## ordered Hf0.4Zr0.4Ti0.2O2 (R-3m, #166)
MACE-MPA-0 (machine-learned potential) results
formation energy per atom: -3.4 eV per atom

## Ag2HOI (Pnma)
SevenNet-l3i5 (machine-learned potential) results
formation energy per atom: -0.4 eV per atom

## PbGeSi (Imma, #74)
RPBE results
formation energy per atom: 0.3 eV per atom

## Li8SrCdB4O12 (P2/m, #10)
SCAN results
remark: doubtful: it includes the strain energy of another functional's geometry
formation energy per atom: -2.5 eV per atom